DFT results

When adsorbed CHC on Rh(111) with preadsorbed CH3C at 6.0 per nm² (slab area 1.01 × 10⁻¹⁴ cm² per cell) is calculated with rev-vdW-DF2, the shortest bond from adsorbate C to surface Rh is 1.95 Å, the C-C bond length within the adsorbate is 1.39 Å and the C-H bond length within the adsorbate is 1.10 Å.